First-principles data

With PBEsol, we obtain for CeO2 (Fm-3m, No. 225) (CaF2-type, under pure shear stress on (001) along [100]) (remark: the same calculation in r2SCAN missed its lab check; in r2SCAN an instability sets in before the peak) an ideal shear strength (first maximum of the true stress) of 17.3 GPa.